compound & space group & method & bulk modulus K [GPa] \\
\hline
Ba6Zr4O13 & P4/mmm & r²SCAN & 105 \\
Sr$_{2}$Bi$_{2}$O$_{7}$ & #74 & r²SCAN & 117 \\
AlVO4 & R-3 & r²SCAN & 49 \\
tetragonal Cs4RbLi4Te4 & I4/mmm & r2SCAN+rVV10 & 12 \\